In the lab, BaAg2GeS4 (I-42m) shows a band gap of 2.02 eV (tetragonal).
Q: What does HSE06 with spin-orbit coupling give for BaAg2GeS4 in I-42m?
A: The calculated band gap is 1.6 eV.

Task: estimate the r2SCAN result for Ni4Pd in Immm.
Answer: energy of the cheapest swap of two unlike atoms 0.05 eV